Simulation summary

In replacing Si (In_Si) (site 1 of 5) in W4GeSi7 (Amm2) (1 in 21) was studied in MACE-MPA-0 (machine-learned potential), where its substitutional energy equals 2.87 eV.

B replacing Si (B_Si) (next to 1 C) in CSi3 (P3m1) (1 in 27) was studied in SevenNet-0 (machine-learned potential), where its substitutional energy equals -0.96 eV.

Ta replacing Mo (Ta_Mo) in WMoSTe3 (P3m1) (1 in 4) was studied in PBE (remark: doubtful: it includes the strain energy of another functional's geometry), where its substitutional energy equals -0.89 eV.

C replacing Ge (C_Ge) (site 2 of 3) in Ge3Si5 (Pm) (1 in 12) was studied in LDA (remark: doubtful: it includes the strain energy of another functional's geometry), where its substitutional energy equals 1.57 eV.

Within PBEsol, P replacing vanadium (P_V) in MgVCrO4 (Imma) (1 in 4) is found to have a substitutional energy of 2.73 eV.

Sb replacing Si (Sb_Si) in zinc silicate (I-42d) (1 in 4) was studied in r2SCAN (remark: doubtful: it includes the strain energy of another functional's geometry), where its substitutional energy equals 6.50 eV.

Within PBE+D3(BJ), Br replacing Te (Br_Te) (site 3 of 3) in Sb4S3Te3 (P1) (1 in 9) is found to have a substitutional energy of -0.26 eV.

As replacing Te (As_Te) in Cd2SeTe (R3m) (1 in 7) was studied in rSCAN (remark: doubtful: it includes the strain energy of another functional's geometry), where its substitutional energy equals 1.48 eV.